First-principles data

At the HSE level, a (101)-oriented film of Y3Rh2Sn (~10 Å thick, indexed on the ordered crystal's axes, outermost Rh replaced by Co) shows a theoretical electronic band gap of 0.00 eV.